First-principles data

HSE06-D3//r2SCAN+rVV10 predicts that HNMe2 adsorbed on bare Ge(100), with buckled dimers (p(2×2)) (coverage 0.78 per nm², intact) (remark: the same calculation in r2SCAN+rVV10 missed its lab check) has an electronic adsorption energy ΔE_ads, exothermic negative of -1.62 eV.
r2SCAN+rVV10 predicts that the reaction MoCl5 → MoCl4* + Cl* at a full inhibitor layer of methanesulfonic acid (bound by MeSO3H + OH* → CH3SO3* + H2O; 3.6 per nm²) on amorphous Al2O3 surface with an OH density of 7.2 nm⁻² (surface cell area 1.11 nm²) (remark: not checked against measurements; one patch of a glass that a learned potential made; the slab has a lower form) has a ΔE_TS (vs. separated reactants) of 1.53 eV, a transition-state energy relative to the adsorbed state of 2.68 eV and a ΔE_TS = E_TS(with inhibitor) − E_TS(without inhibitor), best site on each surface of 3.29 eV.